At the GGA-PBEsol level, the (11-20) surface of CsTlZn2Sb2 (space group P-3m1) (11.3 Å film) shows a surface energy per unit area of 0.39 J m-2.
At the r²SCAN level, In3B2P2As3 (space group Imm2) shows an atomic volume of 20.8 Å^3/atom.
At the r²SCAN level, a (001) film of BaAuGa2 (about 14 Å thick (on the ordered crystal's own axes), with In for the outermost Ga) shows a work function of 3.78 eV.
According to r²SCAN, a (010)-oriented surface of orthorhombic Y<sub>2</sub>PdCuAl<sub>4</sub> (space group Amm2) (8.5 Å thick film) has an average nearest-neighbor distance ⟨d<sub>NN</sub>⟩ of 2.634 Å, a slab thickness between the outermost nuclei of 6.404 Å and a smallest interatomic separation of 2.513 Å.
According to HSE12s, a Hf-on-Zr substitution (HfZr) (13-fold site) in monoclinic Zr<sub>5</sub>Ru (space group C2/m) (on 1 of 30 sublattice sites) has a near-Fermi-level density of states (DOS, window half-width ≈ 0.4 eV) of 0.884 states/eV per atom.
According to HISS, Bi substituting for Sn in TiSnNbS6 (space group Cm) (16.7% Bi) has a near-Fermi-level density of states (DOS, window half-width ≈ 0.4 eV) of 0.226 states/eV per atom.
According to PBEsol+D3(BJ), a neutral vacancy on the Ga sublattice (VGa) (site 4 of 4) in orthorhombic ordered GaSe<sub>0.75</sub>S<sub>0.25</sub> (space group Pmn2<sub>1</sub>) (32-atom supercell, referenced to the pure elements) (remark: doubtful: it includes the strain energy of another functional's geometry) has a defect formation enthalpy ΔH<sub>f</sub> of 2.65 eV.
According to HSE, a neutral Ti-on-Mo antisite (TiMo) (site 2 of 3) in triclinic Hf<sub>2</sub>TiMo<sub>3</sub>N<sub>6</sub> (space group P1) (simulation box of 36 atoms) has a near-Fermi-level density of states (DOS, window half-width ≈ 0.4 eV) of 0.219 states/eV per atom.